{"compound": "a-Ga-Zn-O (cation ratio Ga:Zn = 1:1)", "system": "Ga atom (bonded to 4 O at 1.84 to 1.89 Å) (the higher in coupling of 2 such), defect-free, melt-quenched sample 4", "method": "HSE06 on r²SCAN geometries", "remark": "such values missed their lab check; a learned potential made the glass; the sign means little, as η is near 1", "gallium-71 quadrupolar coupling C_Q [MHz]": 17.1}